Computed values

triclinic intermetallic Sr2Pt2InSn3 [P1, #1] by PET-MAD-S 1.6 (machine-learned potential) -> volume 25.1 Å3/atom
orthorhombic intermetallic TaRuPtPd [Pmmm, #47], neutral Pd vacancy, calculated in a cell of 32 atoms by BEEF-vdW -> near-Fermi-level density of states (DOS, window half-width ≈ 0.4 eV) 0.637 states/eV per atom
tetragonal intermetallic RuPt4Pd3 [I4/mmm, #139], neutral Pd vacancy (next to 8 Pt and 4 Ru), 32-atom cell, chemical potentials of the pure elements by hybrid DFT (HSE06) (remark: doubtful: it includes the strain energy of another functional's geometry) -> formation energy 0.91 eV
tetragonal francium thallium chloride (FrTl2Cl3) [I4/mmm, #139] by DFT (PBEsol) (remark: doubtful: the cell is unstable against strain in DFT) -> elastic modulus C11 26.65 GPa, elastic modulus C12 20.63 GPa, elastic modulus C13 6.31 GPa, elastic modulus C33 41.50 GPa, elastic modulus C44 -10.86 GPa
Al7P2As3Sb2 [R3m], neutral Al interstitial, 56-atom cell, from the pure elements by r²SCAN+D3(BJ) (remark: doubtful: it includes the strain energy of another functional's geometry) -> formation energy 3.27 eV
tetragonal intermetallic Sc3AgIn2 [P4/mmm, #123], (110) surface plane, thickness t = 9.5 Å by DFT (LDA) -> workfunction 3.60 eV
V7Ge [I4/mmm], (100) surface, 6.3 Å film by DFT (PBEsol) -> near-Fermi-level density of states (DOS, window half-width ≈ 0.2 eV) 1.581 states/eV per atom
rhombohedral intermetallic IrCo2Al4 [R-3m, #166], neutral Co antisite on the Ir site, calculated in a cell of 28 atoms by DFT (r2SCAN) -> near-Fermi-level density of states (DOS, window half-width ≈ 0.4 eV) 0.601 states/eV per atom
tetragonal intermetallic RuPt3 [P4/mmm, #123] by DFT (LDA) (remark: doubtful) -> near-Fermi-level density of states (DOS, window half-width ≈ 0.2 eV) 1.170 states/eV per atom
monoclinic rubidium thallium sulfide (RbTlS) [C2/m, #12] by DFT (PBEsol) -> cell length a 12.47 Å, lattice parameter b 4.490 Å, c-axis lattice parameter 7.719 Å, theoretical density 5.184 g/cm³, average distance from each atom to its closest neighbor 2.960 Å, β angle of the conventional unit cell 107.4 degrees
Rb2CaZnF6 [Fm-3m], O substituting for F, 1 in 24 by DFT (PBEsol) -> substitutional energy 4.19 eV
monoclinic AlGaBN3 [Cc, #9] by hybrid DFT (HSE06) -> calculated widest band gap in the vicinity of the Fermi level 5.322 eV, calculated energy gap between occupied and unoccupied states 5.322 eV
triclinic indium gallium aluminum phosphide (InGaAl3P5) [P1, #1], neutral Al vacancy (site 2 of 3), 40-atom cell, chemical potentials of the pure elements by AM05 (remark: doubtful: it includes the strain energy of another functional's geometry) -> formation energy 5.03 eV
triclinic potassium chloride (KCl3) [P-1, #2], (001) surface plane, thickness t = 15.2 Å by DFT (PBEsol) -> γ_surf 0.06 J/m²
Sr2Pd5P2 [P4/mmm] by DFT (r2SCAN) -> near-Fermi-level density of states (DOS, window half-width ≈ 0.4 eV) 0.350 states/eV per atom
monoclinic Al3InAsSb3 [Pm, #6], neutral As antisite on the Sb site (next to 4 Al), 32-atom cell, chemical potentials of the pure elements by optB88-vdW (remark: doubtful: it includes the strain energy of another functional's geometry) -> formation energy -0.46 eV